Simulation summary

1. Mn2Pt9As (P4/mmm, No. 123): r2SCAN + spin-orbit coupling magnetic anisotropy energy density -0.20 MJ/m³, magneto-crystalline anisotropy energy E_MCA -0.11 meV per magnetic atom
2. FePt3 (I4/mmm, No. 139): r2SCAN + spin-orbit coupling magnetic anisotropy energy density -6.09 MJ/m³, magneto-crystalline anisotropy energy E_MCA -2.2 meV per magnetic atom; vs measured: FePt3 (chemically disordered, Fm-3m): magnetic anisotropy constant 0.006 MJ/m³ (film, uniaxial Ku, disordered by ion irradiation)
3. YCo9Si2 (I41/amd, No. 141): r2SCAN + spin-orbit coupling magnetic anisotropy energy density 0.28 MJ/m³, magneto-crystalline anisotropy energy E_MCA 0.029 meV per magnetic atom, magnetic anisotropy field HK 0.70 T, magnetic hardness parameter κ 0.59, theoretical maximum energy product 206 kJ/m³
4. Mn2CuAl3 (P4/mmm, No. 123): r2SCAN + spin-orbit coupling magnetic anisotropy energy density 0.016 MJ/m³, magneto-crystalline anisotropy energy E_MCA 0.0040 meV per magnetic atom
5. ordered MnGa0.5Al0.5 (Pmmm, No. 47): r2SCAN + spin-orbit coupling magnetic anisotropy energy density 0.051 MJ/m³, magneto-crystalline anisotropy energy E_MCA 0.0088 meV per magnetic atom
6. NaBaMoF6 (P312, No. 149): r2SCAN + spin-orbit coupling magnetic anisotropy energy density 0.22 MJ/m³, magneto-crystalline anisotropy energy E_MCA 0.21 meV per magnetic atom, magnetic anisotropy field HK 2.4 T, magnetic hardness parameter κ 2.34, theoretical maximum energy product 10 kJ/m³
7. Co2Ni5Pd2 (C2/m, No. 12): r2SCAN + spin-orbit coupling magnetic anisotropy energy density 0.13 MJ/m³, magneto-crystalline anisotropy energy E_MCA 0.012 meV per magnetic atom, magnetic anisotropy field HK 0.35 T, magnetic hardness parameter κ 0.44, theoretical maximum energy product 160 kJ/m³
8. CrNiB (C2/m, No. 12): r2SCAN + spin-orbit coupling magnetic anisotropy energy density 0.38 MJ/m³, magneto-crystalline anisotropy energy E_MCA 0.067 meV per magnetic atom
9. Mn2GaB2 (Cmmm): r2SCAN + spin-orbit coupling magnetic anisotropy energy density 0.084 MJ/m³, magneto-crystalline anisotropy energy E_MCA 0.013 meV per magnetic atom
10. CmCoH6 (R-3m, No. 166): r2SCAN + spin-orbit coupling magnetic anisotropy energy density 2.51 MJ/m³, magneto-crystalline anisotropy energy E_MCA 0.97 meV per magnetic atom
11. NbMnAu2 (P4/mmm): r2SCAN + spin-orbit coupling magnetic anisotropy energy density 0.32 MJ/m³, magneto-crystalline anisotropy energy E_MCA 0.13 meV per magnetic atom
12. TiVZn2 (P4/mmm, No. 123): r2SCAN + spin-orbit coupling magnetic anisotropy energy density 0.052 MJ/m³, magneto-crystalline anisotropy energy E_MCA 0.019 meV per magnetic atom
13. ScCoAs2 (P4/nmm, No. 129): r2SCAN + spin-orbit coupling magnetic anisotropy energy density -0.14 MJ/m³, magneto-crystalline anisotropy energy E_MCA -0.058 meV per magnetic atom
14. ScTaFe2 (P4/mmm, No. 123): r2SCAN + spin-orbit coupling magnetic anisotropy energy density 2.34 MJ/m³, magneto-crystalline anisotropy energy E_MCA 0.43 meV per magnetic atom
15. YFeAl2 (Cmcm, No. 63): r2SCAN + spin-orbit coupling magnetic anisotropy energy density 0.48 MJ/m³, magneto-crystalline anisotropy energy E_MCA 0.22 meV per magnetic atom, magnetic anisotropy field HK 3.6 T, magnetic hardness parameter κ 2.31, theoretical maximum energy product 22 kJ/m³
16. ZrNi2P2 (P-3m1): r2SCAN + spin-orbit coupling magnetic anisotropy energy density -0.068 MJ/m³, magneto-crystalline anisotropy energy E_MCA -0.015 meV per magnetic atom
17. CaCo2GeAs (I4mm, No. 107): r2SCAN + spin-orbit coupling magnetic anisotropy energy density 0.34 MJ/m³, magneto-crystalline anisotropy energy E_MCA 0.087 meV per magnetic atom
18. MoCr2Si (Ama2, No. 40): r2SCAN + spin-orbit coupling magnetic anisotropy energy density 0.029 MJ/m³, magneto-crystalline anisotropy energy E_MCA 0.0091 meV per magnetic atom
19. VNi6Cu (P-6m2, No. 187): r2SCAN + spin-orbit coupling magnetic anisotropy energy density 0.14 MJ/m³, magneto-crystalline anisotropy energy E_MCA 0.012 meV per magnetic atom
20. Ca2Mn2Ni15 (R-3m, No. 166): r2SCAN + spin-orbit coupling magnetic anisotropy energy density 1.90 MJ/m³, magneto-crystalline anisotropy energy E_MCA 0.17 meV per magnetic atom, magnetic anisotropy field HK 6.0 T, magnetic hardness parameter κ 1.94, theoretical maximum energy product 126 kJ/m³
21. MoMnIr2 (P4/mmm, No. 123): r2SCAN + spin-orbit coupling magnetic anisotropy energy density -2.84 MJ/m³, magneto-crystalline anisotropy energy E_MCA -1.0 meV per magnetic atom
22. Nb2Ni3Si Laves phase: r2SCAN + spin-orbit coupling magnetic anisotropy energy density -0.15 MJ/m³, magneto-crystalline anisotropy energy E_MCA -0.014 meV per magnetic atom
23. lanthanum chromium oxide (R-3c, No. 167): r2SCAN + spin-orbit coupling magnetic anisotropy energy density 0.090 MJ/m³, magneto-crystalline anisotropy energy E_MCA 0.033 meV per magnetic atom
24. YCoGa (P-62m, No. 189): r2SCAN + spin-orbit coupling magnetic anisotropy energy density 0.25 MJ/m³, magneto-crystalline anisotropy energy E_MCA 0.085 meV per magnetic atom
25. TiCoPt6 (P4/mmm): r2SCAN + spin-orbit coupling magnetic anisotropy energy density -0.31 MJ/m³, magneto-crystalline anisotropy energy E_MCA -0.23 meV per magnetic atom
26. BaFeP (P4/nmm, No. 129): r2SCAN + spin-orbit coupling magnetic anisotropy energy density 0.38 MJ/m³, magneto-crystalline anisotropy energy E_MCA 0.18 meV per magnetic atom
27. monoclinic Cr3Te4: r2SCAN + spin-orbit coupling magnetic anisotropy energy density 0.51 MJ/m³, magneto-crystalline anisotropy energy E_MCA 0.18 meV per magnetic atom, magnetic anisotropy field HK 1.9 T, magnetic hardness parameter κ 1.18, theoretical maximum energy product 91 kJ/m³
28. VNiSi (Pnma, No. 62): r2SCAN + spin-orbit coupling magnetic anisotropy energy density 0.030 MJ/m³, magneto-crystalline anisotropy energy E_MCA 0.0068 meV per magnetic atom
29. CaLaFeO4 (C2221, No. 20): r2SCAN + spin-orbit coupling magnetic anisotropy energy density 0.10 MJ/m³, magneto-crystalline anisotropy energy E_MCA 0.059 meV per magnetic atom
30. Li2TlCrF6 (C2/c, No. 15): r2SCAN + spin-orbit coupling magnetic anisotropy energy density 0.017 MJ/m³
31. Sc2CoCu (P4/mmm, No. 123): r2SCAN + spin-orbit coupling magnetic anisotropy energy density -0.097 MJ/m³, magneto-crystalline anisotropy energy E_MCA -0.040 meV per magnetic atom
32. FeNi2 (C2/m): r2SCAN + spin-orbit coupling magnetic anisotropy energy density 0.25 MJ/m³, magneto-crystalline anisotropy energy E_MCA 0.017 meV per magnetic atom, magnetic anisotropy field HK 0.40 T, magnetic hardness parameter κ 0.36, theoretical maximum energy product 366 kJ/m³